When gallium vanadate (GaVO4) (space group P4_2/nmc) is calculated with r2SCAN, the volumetric mass density is 4.57 g/cm3, the energy relative to competing phases is 40 meV/atom and the energy of cohesion is 5.44 eV per atom.